Task: estimate the LAK on r2SCAN geometries result for a Ga atom (neighbours O at 1.84, 1.88 and 1.88 Å; H at 1.63 Å; nearest metal In at 3.01 Å; 1.62 Å from the defect) at an O vacancy holding two H (charge +2; as one H on metal and a hydroxyl; the missing O was bonded to 1 In, 1 Ga and 1 Zn; nearest metals Ga at 1.6 Å, Zn at 2.0 Å, Zn at 3.0 Å, In at 3.0 Å and In at 3.6 Å) in underdense amorphous InGaZnO4 of density 5.24 g/cm³ (remark: such values missed their lab check; a learned potential made the glass).
Answer: gallium-71 quadrupolar coupling C_Q 9.8 MHz and η_Q 0.78